Computed values

Compound & Theory & Wire grid polarizer contrast ratio at 248 nm [dB] & Wire-grid transmission for the passed polarisation at 248 nm [%] \\
\hline
perovskite CaCrO$_3$ & Meep, on r²SCAN with the gap of HSE06 & 23.4 & 50 \\